Compound; Symmetry; System; Functional; Result
LiHgP; F-43m; +3% biaxial strain in the (111) plane, other dimensions held; DFT (PBE); "mean distance to the nearest neighbour 2.682 Å; shortest distance from Hg to its first shell of neighbours 2.683 Å; longest distance from Hg to its first shell of neighbours 2.734 Å"
ordered TaW0.5Mo0.5Al6; Pmmm, no. 47; under +3% shear between [001] and [010]; DFT (PBEsol); "mean distance to the nearest neighbour 2.693 Å; shortest distance from W to its first shell of neighbours 2.694 Å; longest distance from W to its first shell of neighbours 2.857 Å"
Co3NiSi8; Cmmm; +4.5% uniaxial strain along [100], other dimensions held; DFT (PBE); "mean distance to the nearest neighbour 2.342 Å; shortest distance from Co to its first shell of neighbours 2.335 Å; longest distance from Co to its first shell of neighbours 2.381 Å"
zinc-blende SiGe; F-43m; +1.5% biaxial strain in the (001) plane, other dimensions held; DFT (PBE); "mean distance to the nearest neighbour 2.455 Å; shortest distance from Si to its first shell of neighbours 2.455 Å; longest distance from Si to its first shell of neighbours 2.455 Å"
BiNi; P63/mmc, no. 194; in the BiPd lattice; DFT (PBEsol); "mean distance to the nearest neighbour 2.828 Å; mean distance from the Ni site to its 8 nearest neighbours 2.830 Å"
HfSnSe4; -; two-dimensional structure, uniaxially strained by +2% along a shortest lattice vector, transverse dimensions unchanged; DFT (PBE); "mean distance to the nearest neighbour 2.713 Å; height between the outermost atoms 3.156 Å; shortest distance from Se to its first shell of neighbours 2.699 Å; longest distance from Se to its first shell of neighbours 2.810 Å"
ZrSSe; -; sheet, on the lattice of SnSSe; DFT (PBEsol); "mean distance to the nearest neighbour 2.597 Å; height between the outermost atoms 3.198 Å; mean distance from the Zr site to its 6 nearest neighbours 2.620 Å"
TaVC2; P4/mmm, no. 123; in the TaNbC2 lattice; DFT (PBE); "mean distance to the nearest neighbour 2.239 Å; mean distance from the V site to its 6 nearest neighbours 2.239 Å"
ScB3N4; Imm2; on the lattice of AlB3N4; r2SCAN+D3(BJ); "mean distance to the nearest neighbour 1.483 Å; mean distance from the Sc site to its 3 nearest neighbours 1.747 Å"
ordered Sc0.5In0.5N; P4/mmm, no. 123; under +1.12% shear between [100] and [001]; DFT (PBEsol); "mean distance to the nearest neighbour 2.277 Å; shortest distance from N to its first shell of neighbours 2.277 Å; longest distance from N to its first shell of neighbours 2.303 Å"
ZrTeO5; Pmn21, no. 31; in the ZrWO5 lattice; DFT (PBEsol); "mean distance to the nearest neighbour 1.921 Å; mean distance from the Te site to its 6 nearest neighbours 1.938 Å"
InSb3Se3Te3; Cm, no. 8; in the BiSb3Se3Te3 lattice; PBE+D3(BJ); "mean distance to the nearest neighbour 2.918 Å; mean distance from the In site to its 6 nearest neighbours 2.990 Å"